First-principles data

Task: estimate the PBEsol result for Ge5SiN8 (I-4) (remark: doubtful).
Answer: hole effective mass (harmonic mean over directions) 1.447 m₀

Q: What does PBE give for ordered Hf<sub>0.5</sub>Zr<sub>0.5</sub>SiO<sub>4</sub> (#10) (keeping the HfZrTi<sub>2</sub>O<sub>8</sub> lattice) (remark: doubtful)?
A: The hole effective mass (harmonic mean over directions) is 1.052 m₀.

Q: What does PBEsol give for YScInN<sub>3</sub> (#44) (remark: doubtful)?
A: The hole effective mass (harmonic mean over directions) is 0.617 m₀.

Q: What does LDA give for HfWO<sub>5</sub> (#107) (remark: doubtful)?
A: The hole effective mass (harmonic mean over directions) is 1.532 m₀.

Task: estimate the PBEsol result for MgCr<sub>2</sub>O<sub>4</sub> (magnesium chromite) (#227) (-2.4% uniaxial strain parallel to [111]) (remark: not the ground state).
Answer: hole effective mass (harmonic mean over directions) 3.523 m₀, largest atomic spin magnetic moment 2.835 Bohr magnetons, elastic strain energy 4.740 meV/atom and tension-positive uniaxial stress -5.899 GPa
As measured, unstrained MgCr2O4 (Fd-3m) has an ordered moment of 2.63 μB (for Cr, 4.2 K).

Task: estimate the PBE result for SrPbSn<sub>2</sub>O<sub>6</sub> (#123) (remark: doubtful).
Answer: hole effective mass (harmonic mean over directions) 1.887 m₀

Q: What does r2SCAN give for β-tridymite silica (#194) (-1.2% uniaxial strain parallel to [11-20]) (remark: doubtful)?
A: The hole effective mass (harmonic mean over directions) is 1.449 m₀.

Q: What does r2SCAN give for ordered Ba<sub>0.5</sub>Sr<sub>0.5</sub>Zr<sub>0.5</sub>Ti<sub>0.5</sub>O<sub>3</sub> (#25) (remark: doubtful)?
A: The hole effective mass (harmonic mean over directions) is 1.443 m₀.

Q: What does r2SCAN give for Hf<sub>2</sub>Zr<sub>2</sub>GeO<sub>10</sub> (#166)?
A: The hole effective mass (harmonic mean over directions) is 1.406 m₀.

Task: estimate the GLLB-SC result for Zr<sub>3</sub>Si<sub>3</sub>N<sub>8</sub> (#6) (remark: doubtful).
Answer: hole effective mass (harmonic mean over directions) 1.838 m₀

Q: What does PBEsol give for CuInW<sub>2</sub>O<sub>8</sub> (#15) ((100) biaxial strain, ε = +2.4%)?
A: The hole effective mass (harmonic mean over directions) is 1.696 m₀, the elastic strain energy is 8.185 meV/atom and the average in-plane normal stress (+ tensile, − compressive) is 4.962 GPa.

Task: estimate the optB88-vdW result for Zn<sub>3</sub>S<sub>2</sub>Se (#156).
Answer: hole effective mass (harmonic mean over directions) 0.390 m₀